PBE predicts that alpha-quartz SiO2(0001) surface (9.1 Å slab) (remark: doubtful: it includes the strain energy of another functional's geometry) has a surface energy of 2.22 J/m². Measurements on SiO2 (quartz, P3121) find a mean surface energy of 0.78 J/m² (powder).
MACE-MPA-0 (machine-learned potential) gives the (101) surface of TiSb2 (space group I4/mcm) (6.5 Å film) a surface energy of 0.77 J/m².
PBE+D3 predicts that the (11-20) surface of Al2PSb (space group R3m) (16.6 Å film) (remark: doubtful: it includes the strain energy of another functional's geometry) has a surface energy of 0.69 J/m².
LDA gives Ti4CN3(010) surface (space group C2/m, #12) (6.0 Å slab) a surface energy of 3.58 J/m².
PBE+D3(BJ) predicts that the (100) surface of GaAl2AsSb2 (space group Imm2) (8.5 Å film) (remark: doubtful: it includes the strain energy of another functional's geometry) has a surface energy of 0.74 J/m².
PBE+D3(BJ) predicts that HP3-SiS2(110) surface (10.0 Å slab) (remark: doubtful: it includes the strain energy of another functional's geometry) has a surface energy of 0.75 J/m².
PET-OMAD-S (machine-learned potential) gives L10 PtZn(110) surface (10.2 Å slab) a surface energy of 1.70 J/m².
PBEsol gives the (010) surface of Mn2PAs (space group Pmc21) (11.8 Å film) a surface energy of 2.20 J/m².
LDA predicts that the (10-10) surface of hexagonal Na3Bi (space group P63/mmc) (9.4 Å film) (remark: doubtful: it includes the strain energy of another functional's geometry) has a surface energy of 0.60 J/m².
PBEsol predicts that Sc5N4P(001) surface (space group I4/m, #87) (9.5 Å slab) (remark: doubtful: it includes the strain energy of another functional's geometry) has a surface energy of 0.78 J/m².
rSCAN predicts that rock salt ZrN(001) surface (space group Fm-3m, #225) (11.5 Å slab) (remark: doubtful: it includes the strain energy of another functional's geometry) has a surface energy of 1.59 J/m².
MACE-MPA-0 (machine-learned potential) predicts that Ga3NPAs(010) surface (space group Cm, #8) (7.3 Å slab) has a surface energy of 0.52 J/m².
PBE predicts that the (11-20) surface of Cd2SeTe (space group P3m1) (6.7 Å film) (remark: doubtful: it includes the strain energy of another functional's geometry) has a surface energy of 0.20 J/m².
PBE gives C16 Zr2Ni(101) surface (4.1 Å slab) a surface energy of 1.70 J/m².
r2SCAN+D3(BJ)-ATM gives the (11-20) surface of Zr2IrAuSn2 (space group R3m) (9.0 Å film) a surface energy of 1.98 J/m².
SevenNet-l3i5+D3(BJ) (machine-learned potential) predicts that MgTiO3(001) surface (space group C2/m, #12) (19.1 Å slab) has a surface energy of 0.97 J/m².
PBEsol gives wurtzite MgTe(11-20) surface (16.0 Å slab) a surface energy of 0.34 J/m².
PET-OMat-S (machine-learned potential) gives NiFe(100) surface (space group C2/m, #12) (16.4 Å slab) a surface energy of 2.05 J/m².
LDA gives Zn4S3Se(010) surface (space group Cm, #8) (7.7 Å slab) (remark: doubtful: it includes the strain energy of another functional's geometry) a surface energy of 0.55 J/m².
PBE predicts that the (110) surface of Cr2CoAl (space group F-43m) (8.1 Å film) (remark: doubtful) has a surface energy of 2.46 J/m².
PBE gives the (0001) surface of hcp Tb (space group P63/mmc) (5.8 Å film) (remark: not the ground state) a surface energy of 0.78 J/m².
LDA gives TiSnO4(100) surface (space group I-4m2, #119) (3.8 Å slab) a surface energy of 0.85 J/m².
MACE-MPA-0 (machine-learned potential) predicts that ZrNbN2(11-20) surface (space group P-6m2, #187) (6.1 Å slab) has a surface energy of 2.07 J/m².
SCAN predicts that ScGaN2(11-20) surface (space group P3m1, #156) (5.1 Å slab) (remark: doubtful: it includes the strain energy of another functional's geometry) has a surface energy of 1.61 J/m².
SevenNet-l3i5 (machine-learned potential) gives rock salt LuN(001) surface (4.7 Å slab) a surface energy of 1.10 J/m².
MS2 gives InAlAs2(11-20) surface (space group P3m1, #156) (6.2 Å slab) (remark: doubtful: it includes the strain energy of another functional's geometry) a surface energy of 0.64 J/m².
r²SCAN predicts that GaAl4P4As(11-20) surface (space group R3m, #160) (3.9 Å slab) has a surface energy of 0.76 J/m².
PET-MAD-S 1.6 (machine-learned potential) predicts that the (11-20) surface of ThAg2 (space group P6/mmm) (12.0 Å film) has a surface energy of 1.30 J/m².
revPBE gives Be2YTaSi2(11-20) surface (space group P-3m1, #164) (7.4 Å slab) (remark: doubtful: it includes the strain energy of another functional's geometry) a surface energy of 1.60 J/m².
PBE predicts that the (11-20) surface of eta-Hf3N2 (space group R-3m) (6.4 Å film) has a surface energy of 2.43 J/m².
r2SCAN+rVV10 predicts that RuNiGe2(100) surface (space group P21, #4) (14.3 Å slab) has a surface energy of 1.85 J/m².
PET-MAD-S 1.6 (machine-learned potential) predicts that NbWO4(100) surface (space group Cmmm, #65) (10.5 Å slab) has a surface energy of 1.93 J/m².